Simulation summary

intermetallic RhPdBe2 (Fm-3m, #225) by DFT (PBEsol) -> modulus of rigidity 113 GPa, modulus of elasticity 288 GPa
Sr2NiRh3O8 (R-3m) by r2SCAN meta-GGA -> modulus of rigidity 55 GPa, modulus of elasticity 144 GPa
CuGaSeS (I2_12_12_1, #24) by r2SCAN meta-GGA -> modulus of rigidity 35 GPa, modulus of elasticity 92 GPa
intermetallic CaPr2YZn2 (P4mm, #99) by r2SCAN meta-GGA -> modulus of rigidity 20 GPa, modulus of elasticity 51 GPa
zirconium niobium beryllium boride (Zr2NbBeB5) (P3m1, #156) by r2SCAN meta-GGA -> modulus of rigidity 228 GPa, modulus of elasticity 520 GPa
HBO2 (P1) by r2SCAN meta-GGA -> modulus of rigidity 73 GPa, modulus of elasticity 164 GPa
thallium bismuth selenide (TlBiSe2) (R-3m, #166) by r2SCAN+rVV10 -> modulus of rigidity 20 GPa, modulus of elasticity 53 GPa
TiTaO3N (P2_1, #4) by r2SCAN meta-GGA -> modulus of rigidity 123 GPa, modulus of elasticity 317 GPa
strontium niobium oxide (SrNbO3) (Imma, #74) by r2SCAN meta-GGA -> modulus of rigidity 76 GPa, modulus of elasticity 199 GPa
K2Cu2(SeO3)3 (C2/m) by r2SCAN+U -> modulus of rigidity 28 GPa, modulus of elasticity 72 GPa
MgNb2N3 (P63/mcm) by r2SCAN meta-GGA -> modulus of rigidity 204 GPa, modulus of elasticity 492 GPa
CuAsTeSe (Pnma, #62) by r2SCAN+rVV10 -> modulus of rigidity 23 GPa, modulus of elasticity 58 GPa
ScZr4B4C3 (P-3m1, #164) by DFT (PBEsol) -> modulus of rigidity 189 GPa, modulus of elasticity 441 GPa
zirconium aluminum carbide (Zr6Al5C9) (P6_3/mmc, #194) by r2SCAN+rVV10 -> modulus of rigidity 159 GPa, modulus of elasticity 379 GPa
magnesium aluminum oxide (Mg5Al6O14) (R3, #146) by r2SCAN meta-GGA -> modulus of rigidity 120 GPa, modulus of elasticity 292 GPa
scandium magnesium boride (ScMgB4) (Pmmm, #47) by r2SCAN meta-GGA -> modulus of rigidity 168 GPa, modulus of elasticity 382 GPa
Mg2Hg2Te3I2 (I-4m2, #119) by r2SCAN+rVV10 -> modulus of rigidity 9 GPa, modulus of elasticity 25 GPa
Ni2MnSeS2 (P63/mmc) by r2SCAN meta-GGA -> modulus of rigidity 52 GPa, modulus of elasticity 133 GPa
lithium silver scandium sulfide (LiAgSc2S4) (Imma, #74) by r2SCAN+rVV10 -> modulus of rigidity 35 GPa, modulus of elasticity 91 GPa
calcium oxide (CaO2) (C2/c, #15) by r2SCAN+rVV10 -> modulus of rigidity 48 GPa, modulus of elasticity 124 GPa
intermetallic ScCoSn (P-62m, #189) by r2SCAN meta-GGA -> modulus of rigidity 65 GPa, modulus of elasticity 162 GPa
sodium zinc oxide (Na6ZnO4) (P6_3mc, #186) by r2SCAN meta-GGA -> modulus of rigidity 30.5 GPa, modulus of elasticity 78.5 GPa
PaGeTe (I4/mmm, #139) by r2SCAN+rVV10 -> modulus of rigidity 55 GPa, modulus of elasticity 138 GPa
MnNi4Ga2Al (R-3m) by r2SCAN meta-GGA -> modulus of rigidity 60 GPa, modulus of elasticity 161 GPa